Calculated properties

Within r²SCAN, an In atom (bonded to 5 O and 1 H; to 5 O without the defect; 1.96 Å from the defect) at interstitial H (charge -1; as H on metal; nearest metals In at 1.8 Å, In at 2.0 Å, Ga at 2.7 Å, Zn at 2.7 Å and Zn at 3.0 Å) in InGaZnO₄ in the amorphous state (remark: such values missed their lab check, which had only other elements; a learned potential made the glass; usually not the lowest form at this charge; includes a lasting rearrangement of the glass) is found to have a quadrupole coupling C_Q of ¹¹⁵In of 147 MHz and a field-gradient asymmetry η of 0.64.
Within scalar-relativistic Hartree-Fock, a single gas-phase pair of neutral Ru and Os atoms (lowest-energy state found, separate α and β spatial orbitals) (remark: unlike r2SCAN's) is found to have a net number of unpaired spins (2 Å apart) of 6.
the reaction RhO(chd)* → Rh(chd)* + O* on Rh(111) (chd: 1,3-cyclohexadiene) was studied in harmonic transition-state theory on RPBE//rev-vdW-DF2, where its log10 of the forward rate constant in s⁻¹ (200 °C) equals 12.8, its log10 of the forward rate constant in s⁻¹ (300 °C) equals 12.8, its log10 of the forward rate constant in s⁻¹ (400 °C) equals 12.8 and its log10 of the backward rate constant in s⁻¹ (300 °C, per site at unit coverages) equals 8.9.
the gas-phase dissociation Ru(dmbd)(CO)⁻ → Ru(dmbd)⁻ + CO (dmbd: 2,3-dimethylbutadiene) was studied in ωB97M-V//ωB97X-D3(BJ) (remark: not checked against measurements), where its dissociation energy at 0 K equals 2.53 eV.
An O atom (neighbours Ga at 1.85 Å (which has 4 O), Zn at 1.95 Å (4 O), In at 2.09 Å (4 O); 3.35 Å from the defect) at an O vacancy (charge 0; the missing O was bonded to 1 In, 2 Ga and 1 Zn; nearest metals Ga at 1.6 Å, In at 1.6 Å, Zn at 1.9 Å, Ga at 3.2 Å and Ga at 3.2 Å) in non-crystalline In–Ga–Zn oxide with [In]:[Ga]:[Zn] = 1:2:1 was studied in LAK with a full core hole on r2SCAN geometries (remark: such values missed their lab check; a learned potential made the glass; includes a lasting rearrangement of the glass), where its shift of the onset of the O K-edge absorption (relative to the same atom without the defect) equals -0.15 eV and its shift of the centroid of the O K-edge absorption (relative to the same atom without the defect) equals 0.16 eV.
Within r²SCAN, a Zn atom (bonded to 4 O at 1.97 to 2.04 Å) in amorphous In-Ga-Zn oxide (In:Ga:Zn = 1:3:6) (defect-free, quenched sample 3) (remark: such values missed their lab check; a learned potential made the glass) is found to have a quadrupole coupling C_Q of ⁶⁷Zn of 18.2 MHz and a field-gradient asymmetry η of 0.18.
Within r2SCAN+rVV10, the etch step F2(g) → F (on a further Si) + F (on its neighbour Si), with the surface's Si-Si parted (the first reaction of F2 near the Si-Si dimer bond of (*Si)2(*SiH)SiH; doped with P; P in place of a subsurface Si, two bonds from the site) on Si(100)-(2×1) surface with every surface dimer terminated by one H per atom (1.18 nm² surface cell) (remark: this method missed its lab check on barriers; another bond may react more easily; no saddle was found; the path was followed in a higher electronic state) is found to have an activation barrier (from the start of the path) of 0.00 eV.
the aqueous conversion of [Y(C6H4O2)(H2O)7]⁺ (capped square antiprismatic, singlet, ligand bound by 2 phenolic O) to [Y(C6H4O2)(H2O)6]⁺ (dodecahedral, singlet, ligand bound by 2 phenolic O) (balanced by liquid water; ligand, in any protonation state: catecholate) was studied in r2SCAN-D4/SMD//B3LYP-D4 with no outer waters (remark: not checked against measurements), where its standard Gibbs energy change at 25 °C equals -17.1 kJ/mol.
the Σ21 (4-21)[11-2] symmetric tilt grain boundary in bcc Nb was studied in RPBE (remark: not checked against measurements), where its work of separation equals 3.18 J/m².
Within LAK on r2SCAN geometries, a Zn atom (neighbours O at 1.92, 1.94 and 2.09 Å; H at 1.76 Å; nearest metal Zn at 2.95 Å; 1.76 Å from the defect) at an O vacancy holding two H (charge +2; as one H on metal and a hydroxyl; the missing O was bonded to 3 In and 1 Zn; nearest metals Zn at 2.1 Å, In at 2.1 Å, In at 2.2 Å, In at 2.7 Å and Zn at 2.8 Å) in amorphous In-Zn oxide (In:Zn = 1:3) (remark: such values missed their lab check; a learned potential made the glass) is found to have a quadrupole coupling C_Q of ⁶⁷Zn of 24.7 MHz and a field-gradient asymmetry η of 0.73.
rutile TiO₂ ((110) film strained 50% of the way to the lattice of SnO2, space group Ima2, the ideal rutile cell's axes a ≤ b) was studied in r2SCAN+rVV10 (remark: not checked against measurements; the cell is polar, so this may be a frozen ferroelectric's response; undoped rutile TiO2 comes out much too soft), where its ionic polarization from formal charges equals 23.3 μC/cm².
SiH₃CH₃(ads) → CH₃(ads) + SiH₃(ads) on CoSi₂(111) with Si termination was studied in r2SCAN+rVV10//rev-vdW-DF2 (remark: not checked against measurements), where its reaction energy (each species adsorbed separately) equals -0.99 eV.
Within r2SCAN molecular dynamics, the recoil ejection of CuF from the surface of initially clean Cu(111) with 9.1 F atoms added per nm² (kick along the outward normal to the group CuF as a whole with ligands that it shared with its neighbours, which has 9 Cu-Cu, 1 Cu-F and 2 F-Cu bonds to the surface and whose Cu lies 1.33 Å below the highest atom, 0.66 nm² cell at 0 K) (remark: not checked against measurements) is found to have an outward kinetic energy left to the CuF once it has escaped (estimated after a recoil of 7.161 eV) of 1.74 eV.
Within PBEsol + defect scattering theory, N at an interstitial site (Nᵢ) in Ta₂Si [I4/mcm] (remark: not checked against measurements; spin-orbit coupling would change it) is found to have a residual resistivity in the dilute limit (averaged over directions) of 38.5 μΩ cm per at.%.
Within transition-state theory on rev-vdW-DF2//r2SCAN+rVV10 (no better than guessing on published processes), the initial uptake of HfCl4 with no inhibitor on clean Cu(110) compared with amorphous SiO₂ with an OH density of 4.1 nm⁻² (p_precursor = 10 Pa) (remark: this method missed its lab check on sticking probabilities; first steps on ideal surfaces, not a film's selectivity; one patch of a glass that a learned potential made; the slab has a lower form; this approach missed its lab check on selectivity; uptake on Cu(110) may be too high) is found to have a log10 of the uptake rate on Cu(110) over that on SiO2 (150 °C) of 0.1.
The reaction O-H* + SiHCl3 → O-SiCl3* + H2 (first ligand exchange) on OH-functionalized amorphous SiO₂ (4.1 groups/nm²) (1.45 nm² supercell) was studied in HSE06-D3(BJ)//r2SCAN+rVV10 (remark: one patch of a glass that a learned potential made), where its theoretical gap of the thin slab with its surface states (before the step) equals 7.32 eV, its highest occupied level of the slab (before the step, relative to vacuum) equals -9.09 eV, its lowest unoccupied level of the slab (before the step, relative to vacuum) equals -1.78 eV, its theoretical gap of the thin slab with its surface states (at the transition state) equals 5.94 eV, its theoretical gap of the thin slab with its surface states (after the step, with any gaseous product gone) equals 7.33 eV and its highest occupied level of the slab (after the step, with any gaseous product gone, relative to vacuum) equals -9.08 eV.
Within rev-vdW-DF2, Hf(HCl)(NH)Cl₂(ads) on HfN(100) with Hf/N termination is found to have a net Bader charge on the adsorbate of -0.68 e, a work function change on adsorption (one adsorbate per 1.03 nm²) of 0.03 eV and a highest harmonic wavenumber of the adsorbate of 3436 cm-1.
dissociative electron attachment to gas-phase RuO₂(OH)₂ yielding O⁻ and RuO(OH)₂ was studied in B2GP-PLYP-D3(BJ)//ωB97X-D3(BJ) (remark: not checked against measurements; a ground state's spin is unsure), where its thermochemical threshold energy at 0 K equals 3.26 eV.
polar Pca2₁ orthorhombic Hf₀.₅Zr₀.₅O₂ ((001)-oriented film at -3% epitaxial strain, biaxial, one Hf₁₆Zr₁₆O₆₄ special quasirandom structure, uniform switching through the t-phase) was studied in GGA-PBEsol (remark: not checked against measurements), where its switching barrier equals 62.3 meV per formula unit and its spontaneous polarization (half the charge switched along c) equals 63.9 μC/cm².
Within PBEsol on r2SCAN geometries, an extra Na atom in amorphous GeO2 (charge +1, mean over cells) (remark: not checked against measurements; a learned potential made the glass) is found to have a barrier to migrate 10 Å from its lowest site of 0.43 eV.
the gas-phase oxidative addition MoCp2 + NH3 → MoH(NH2)Cp2 was studied in ωB97M-V//ωB97X-D3(BJ), where its Eckart tunneling factor at the highest transition state (100 °C, singlet path) equals 3.1, its Eckart tunneling factor at the highest transition state (200 °C, singlet path) equals 1.9, its Eckart tunneling factor at the highest transition state (300 °C, singlet path) equals 1.6 and its Eckart tunneling factor at the highest transition state (400 °C, singlet path) equals 1.4.
Within r2SCAN+rVV10, the reaction O-[C3H9Si]* + MoCl5 → O-MoCl4* + [C3H9Si]Cl at a full inhibitor layer of (dimethylamino)trimethylsilane (bound by SiMe3(NMe2) + H* → SiC3H9* + C2H7N; 2.8 per nm²) on Cu2O(100) with 5.6 bridging OH per nm² (a model of copper's native oxide) (1.43 nm² cell) (remark: not checked against measurements; an unconfirmed saddle; its electronic state is in doubt; the adsorbed precursor is ionized, so this holds only at about one per cell) is found to have an activation barrier (from the adsorbed state) of 2.30 eV.
Within rev-vdW-DF2//r2SCAN+rVV10, PCl3 adsorbed on bare monoclinic ZrO2(-111) (coverage 0.75 per nm², intact) (remark: not checked against measurements; at best metastable, as a reacted form is lower in r2SCAN+rVV10) is found to have an adsorption energy (negative if bound) of -0.86 eV.
the bimolecular gas-phase exchange SiH(CH₃)₃ + Si₂H₆ → SiH₂(CH₃)₂ + CH₃SiH₂SiH₃ was studied in ωB97X-D3(BJ), where its Si-C distance (reacting bond in the first reactant) equals 1.87 Å, its Si-C Mayer bond order (reacting bond in the first reactant) equals 1.11, its Hirshfeld charge on the Si in the first reactant equals 0.36 e, its Si-H distance (reacting bond in the second reactant) equals 1.49 Å, its Si-H Mayer bond order (reacting bond in the second reactant) equals 0.95 and its Hirshfeld charge on the Si at the reaction site in the second reactant equals 0.2 e.